First-principles data

formula & space group & system & theory & result \\
\hline
orthorhombic NiSi & Pnma, orthorhombic & MnP-type, b < a < c & DFT-r2SCAN & Bader charge of Ni (on the site beside 6 Si and 4 Ni) -0.56 e; Bader charge of Si (on the site beside 6 Ni and 2 Si) 0.56 e \\
clean NiAl(110) slab & - & surface Ni atom (bonded to 6 Al and 4 Ni, and to S of the adsorbate; level with the adsorbate-free surface's top heavy atom) beside intact adsorbed EtSH, coverage 1.08 × 10¹⁴ cm⁻² & r²SCAN on r²SCAN+rVV10 geometries & ground-state partial charge on Ni from Bader analysis -1.22 e; final-state Bader charge of Ni, including the core-hole charge -0.48 e \\
one Ni atom on free-standing monolayer 1H-MoSe2 with O in place of one Se of the upper face & - & where it lands from above & r²SCAN+rVV10 & net atomic charge of Ni from Bader analysis 0.40 e; atomic moment of nickel by Hirshfeld analysis 0.00 Bohr magnetons; net spin magnetization 0 Bohr magnetons; d$_{min}$(Ni–O) 1.97 Å; d$_{min}$(Ni–Se) 2.24 Å; d$_{min}$(Ni–Mo) 2.40 Å \\